At the r²SCAN+rVV10 level, NdTeO3Br (space group P4/nmm, no. 129) shows a nearest neighbours (Te–O) of 1.98 Å, a nearest neighbours (Nd–O) of 2.31 Å, a nearest neighbours (Nd–Br) of 3.19 Å and a nearest neighbours (Te–Br) of 3.23 Å.

At the r²SCAN level, Zr2MnOs3 (space group R-3m, no. 166) shows a nearest neighbours (Mn–Os) of 2.56 Å and a nearest neighbours (Zr–Os) of 3.00 Å.

At the r²SCAN+rVV10 level, Sr6PdSb2 (space group P-62m, no. 189) shows a nearest neighbours (Sr–Pd) of 3.23 Å and a nearest neighbours (Sr–Sb) of 3.37 Å.

At the r²SCAN level, ScWMo4 (space group C2/m, no. 12) shows a nearest neighbours (Mo–Mo) of 2.64 Å, a nearest neighbours (W–Mo) of 2.78 Å and a nearest neighbours (Sc–Mo) of 2.83 Å.

At the r²SCAN+rVV10 level, AgRhCl6 (space group C2/m, no. 12) shows a nearest neighbours (Rh–Cl) of 2.31 Å and a nearest neighbours (Ag–Cl) of 2.40 Å.

According to r²SCAN, SnPO4 (space group C2/m, no. 12) has a nearest neighbours (P–O) of 1.50 Å and a nearest neighbours (Sn–O) of 2.00 Å.

According to r²SCAN, Lu3BiSe2 (space group P-3m1, no. 164) has a nearest neighbours (Lu–Se) of 2.84 Å and a nearest neighbours (Lu–Bi) of 3.04 Å.

According to r²SCAN+rVV10, K2Ba2USe6 (space group C2/m, no. 12) has a nearest neighbours (U–Se) of 2.69 Å, a nearest neighbours (Ba–Se) of 3.22 Å and a nearest neighbours (K–Se) of 3.27 Å.